Calculated properties

According to r2SCAN meta-GGA, AuCuSn2 (P3m1) (+2% uniaxial strain along [0001], other dimensions held) has a mean NN distance of 2.693 Å, a distance from tin to the closest atom in its first coordination shell of 2.745 Å and a maximum distance from Sn to its first-shell neighbors of 2.867 Å.
According to PBE+U, Cr2OF5 (C2) has a volume per atom of 12 Å3/atom.
At the optB88-vdW level, Zr3ZnN (Cmcm) shows a near-Fermi-level density of states (DOS, window half-width ≈ 0.2 eV) of 0.663 states/eV per atom.
At the DFT (PBEsol) level, Ca2AlNbS6 (R3) (remark: doubtful) shows an orientationally averaged effective hole mass (harmonic average) of 0.632 mₑ.
At the PET-OMAD-S (machine-learned potential) level, Li3PS4 (I-42m) (2.5 GPa) shows a min. optical phonon freq. at Γ (imag. as negative) of 88.21 cm⁻¹.
At the r²SCANh level, PbSnSSe (R3m) (+1.6% isotropic strain within the (0001) plane) shows a computed energy band gap of 0.0 eV.
At the SCAN level, HfNbN2 (Imma) (remark: doubtful: it includes the strain energy of another functional's geometry) shows a formation energy per atom of -1.5 eV atom⁻¹.
At the rVV10 level, W2MoTe6 (P3m1) shows an orientationally averaged effective hole mass (harmonic average) of 1.387 mₑ.
At the revPBE level, PdAg3 (Cmmm) shows a volume per atom of 18 Å3/atom.
At the r2SCAN meta-GGA level, ZrScAuGa (F-43m) shows a near-Fermi-level density of states (DOS, window half-width ≈ 0.2 eV) of 1.293 states/eV per atom and a ⟨v_F⟩ of 2.077 10⁵ m/s.
According to WC, TaW4 (C2/m) has a near-Fermi-level density of states (DOS, window half-width ≈ 0.2 eV) of 0.383 states/eV per atom.
At the r2SCAN meta-GGA level, LaInN2 (P4/mmm) (6 GPa) shows a relative volume change of -4.014 %.